Calculated properties

With GGA-PBEsol, we obtain for Ge substituting for Si in Be4NiSi [F-43m] (1 in 8) a cell parameter a of 5.953 Å, a mean dopant–neighbour distance over the 16 closest atoms of 2.536 Å and a volume change per atom of 0.955 %.
With GGA-PBEsol, we obtain for the neutral point defect Hf_Zr in ordered Hf₀.₇₅Zr₀.₂₅N [Cmmm] (in-plane biaxial strain of +0.75%, (001) orientation (pseudocubic {110}), 32-atom simulation cell) a mean outward relaxation of the nearest neighbours around the defect of -0.035 Å and a largest host-atom relaxation distance of 0.037 Å.